DFT results

compound & system & method & remark & harm. freq. [cm-1] \\
\hline
α-cristobalite SiO2(101) with 4.9 single silanols per nm² & band of the O-H stretch of weakly hydrogen-bonded OH bonded to Si (one mode per cell) at the reacting site after the step O-H* + Hf(MeCp)2Me(OMe) → O-Hf(MeCp)2Me* + MeOH, 1.6 nm² cell & rev-vdW-DF2 & such values missed their lab check in r2SCAN+rVV10; the product may have lower forms & 3596 \\